DFT results

Crystal	Symmetry	System	Theory	Remark	Result
hydroxylated (0001) surface of α-Al₂O₃ with a bridging OH density of 15.3 nm⁻²	-	C atom (in a molecule with no bond to the surface; bonded to 2 H and 2 C) of intact adsorbed EtCOOH, adsorbed at a surface density of 0.73 × 10¹⁴ per cm²	r²SCAN+rVV10	-	interatomic distance between bonded C and H atoms 1.09 Å; shortest C–C bond length 1.51 Å; largest bonded C–C distance 1.52 Å; height relative to the topmost heavy atom of the surface before adsorption 4.5 Å
hydroxylated wurtzite ZnO(0001) with a bridging OH density of 5.6 × 10¹⁴ cm⁻²	-	C atom (in C10H14InO4; bonded to 3 H and C; one of 4 alike) of the adsorbed product of the step O-H* + In(acac)3 → O-In(acac)2* + Hacac, adsorbed at a surface density of 0.92 × 10¹⁴ per cm²	r²SCAN+rVV10	the slab has an unscreened polarization field; the product may have lower forms	interatomic distance between bonded C and H atoms 1.09 Å; r(C-C) 1.51 Å; height relative to the topmost heavy atom of the surface before adsorption 3.8 Å
bare 4H-SiC(11-20)	-	surface C atom (bonded to H and 3 Si; level with the adsorbate-free surface's top heavy atom) beside reacted acetylacetone (enol) (split into C5H7O2 (on C and Si) and H (on C)), coverage 0.93 per nm²	r²SCAN+rVV10	other products may be lower	interatomic distance between bonded C and H atoms 1.09 Å; smallest bonded C–Si distance 1.81 Å; C-Si bond length (max) 1.99 Å
H/Ru(0001) (1 ML, fcc hollow)	-	C atom (in a molecule with no bond to the surface; bonded to 3 H and C; one of 2 alike) of intact adsorbed Ru(EtCp)2, adsorbed at a surface density of 0.99 × 10¹⁴ per cm²	r²SCAN+rVV10	-	interatomic distance between bonded C and H atoms 1.09 Å; r(C-C) 1.53 Å; height relative to the topmost heavy atom of the surface before adsorption 4.0 Å
OH-terminated m-HfO₂(001) (7.6 bridging OH nm⁻²)	-	C atom (bonded to H, 2 C and Hf, and to Hf of the surface) of intact adsorbed HfCp(NMe2)3, adsorbed at a surface density of 0.95 × 10¹⁴ per cm²	r²SCAN+rVV10	partly dissociated, with a bond stretched by over 18%; at best metastable, as a reacted form is lower	interatomic distance between bonded C and H atoms 1.08 Å; shortest C–C bond length 1.41 Å; largest bonded C–C distance 1.44 Å; interatomic distance between bonded C and Hf atoms 2.73 Å; distance from adsorbate C to the bonded surface Hf atom 2.78 Å; height relative to the topmost heavy atom of the surface before adsorption 1.4 Å
hydroxylated rutile SnO2(110), with 4.7 terminal OH and 4.7 bridging OH per nm²	-	C atom (in C2H3O2; bonded to 3 H and C) of the adsorbed product of the step OH* + AcOH → OAc* + H2O, coverage 0.78 per nm²	r²SCAN+rVV10	the product may have lower forms	interatomic distance between bonded C and H atoms 1.09 Å; r(C-C) 1.50 Å; height relative to the topmost heavy atom of the surface before adsorption 2.3 Å
clean (010)-oriented NiSi surface (Pnma convention, b shorter than a and c)	-	C atom (bonded to H and 2 C) of intact adsorbed Ru(EtCp)2, adsorbed at a surface density of 0.44 × 10¹⁴ per cm²	r²SCAN+rVV10	the thin slab distorts; the surface is metastable, as it has a lower form; partly dissociated, with a bond stretched by over 18%	interatomic distance between bonded C and H atoms 1.08 Å; shortest C–C bond length 1.37 Å; largest bonded C–C distance 1.43 Å; height relative to the topmost heavy atom of the surface before adsorption 3.1 Å
pristine MgO(100)	-	C atom (bonded to H and 2 C, and to Mg of the surface) of intact adsorbed hexafluoroacetylacetone (enol), adsorbed at a surface density of 0.71 × 10¹⁴ per cm²	r²SCAN+rVV10	at best metastable, as a reacted form is lower; a bond of the surface opens	interatomic distance between bonded C and H atoms 1.08 Å; shortest C–C bond length 1.38 Å; largest bonded C–C distance 1.50 Å; distance from adsorbate C to the bonded surface Mg atom 2.39 Å; height relative to the topmost heavy atom of the surface before adsorption 2.3 Å
(111)-oriented silicon with its outermost atoms capped 1:1 by CH₃	-	surface C atom (bonded to 3 H, and to F of the adsorbate; 2.6 Å above the adsorbate-free surface's top heavy atom) beside reacted F2 (split into CH3F (with CH3 from the slab, with no bond to the surface) and F (on Si)), adsorbed at a surface density of 0.87 × 10¹⁴ per cm²	r²SCAN+rVV10	other products may be lower	interatomic distance between bonded C and H atoms 1.09 Å; interatomic distance of the C-F bond (substrate to adsorbate) 1.39 Å
(0001) surface of β-Si₃N₄ with NH₂ and NH coverages of 6.0 and 6.0 nm⁻²	-	C atom (in C8H20N3W; bonded to 3 H and C; one of 6 alike) of the adsorbed product of the step N-W(NtBu)2(NMe2)* + NH3 → N-W(NtBu)2(NH2)* + HNMe2 (earlier: W(NtBu)2(NMe2)2 binds at N-H and loses NMe2 as HNMe2), adsorbed at a surface density of 0.67 × 10¹⁴ per cm²	r²SCAN+rVV10	the product may have lower forms	interatomic distance between bonded C and H atoms 1.09 Å; r(C-C) 1.53 Å; height relative to the topmost heavy atom of the surface before adsorption 2.9 Å
TMS-functionalized α-cristobalite SiO₂(101) with 2.4 O-TMS and 2.4 OH per nm²	-	C atom (in a molecule with no bond to the surface; bonded to 3 H and N; one of 2 alike) of intact adsorbed 1,3-dimethylimidazol-2-ylidene, adsorbed at a surface density of 0.61 × 10¹⁴ per cm²	r²SCAN+rVV10	one of several forms of this termination	interatomic distance between bonded C and H atoms 1.09 Å; interatomic distance between bonded C and N atoms 1.45 Å; height relative to the topmost heavy atom of the surface before adsorption -1.2 Å
bare Mo(110)	-	C atom (bonded to H and 2 C, and to 2 Mo of the surface) of intact adsorbed NiCp2, coverage 0.89 per nm²	r²SCAN+rVV10	partly dissociated, with a bond stretched by over 18%; at best metastable, as a reacted form is lower	interatomic distance between bonded C and H atoms 1.10 Å; shortest C–C bond length 1.49 Å; largest bonded C–C distance 1.52 Å; smallest r(C–Mo) to a substrate atom 2.21 Å; longest C–Mo bond length to the surface 2.61 Å; height relative to the topmost heavy atom of the surface before adsorption 2.0 Å
amorphous Ta₂O₅ surface at a coverage of 4.7 OH per nm²	-	C atom (bonded to 2 H, C and S) of intact adsorbed EtSH, adsorbed at a surface density of 0.79 × 10¹⁴ per cm²	r²SCAN+rVV10	one small patch, and a learned potential made the glass; the surface is metastable, as it has a lower form	interatomic distance between bonded C and H atoms 1.09 Å; r(C-C) 1.52 Å; interatomic distance between bonded C and S atoms 1.83 Å; height relative to the topmost heavy atom of the surface before adsorption -0.5 Å
CuAu-I ordered InGaAs2	P-4m2	C on As's site next to interstitial H, In and Ga in alternate (001) planes (the real alloy is mostly random), charge 0, Cs symmetry	PBEsol at r²SCAN's lattice	the structure may be metastable in r2SCAN	C–H bond length at the defect (64-site supercell, single k-point) 1.119 Å
pristine copper (111) substrate	-	C atom (in a molecule with no bond to the surface; bonded to H and 2 C; one of 2 alike) of intact adsorbed pyrrole, adsorbed at a surface density of 1.14 × 10¹⁴ per cm²	r²SCAN+rVV10	-	interatomic distance between bonded C and H atoms 1.08 Å; shortest C–C bond length 1.39 Å; largest bonded C–C distance 1.43 Å; height relative to the topmost heavy atom of the surface before adsorption 2.5 Å
bare anatase TiO2(101)	-	C atom (bonded to 2 H, C and Al, and to Ti of the surface) of intact adsorbed AlEt3, coverage 0.86 per nm²	r²SCAN+rVV10	at best metastable, as a reacted form is lower	interatomic distance between bonded C and H atoms 1.10 Å; r(C-C) 1.54 Å; interatomic distance between bonded C and Al atoms 2.10 Å; distance from adsorbate C to the bonded surface Ti atom 2.46 Å; height relative to the topmost heavy atom of the surface before adsorption 1.7 Å